Simulation summary

compound & system & method & remark & E$_t$ − E$_v$ (+2/0), a-Al$_2$O$_3$ [eV] \\
\hline
an O vacancy near the interface of amorphous Al2O3 on amorphous SiO2 & 4.4 Å into the amorphous Al2O3 from interface 1, at a site bonded to 3 Al & r2SCAN meta-GGA & one site in one model; not converged with the cell's size; a lower structure may be missing; the same calculation in HSE06 missed its lab check & 2.79 \\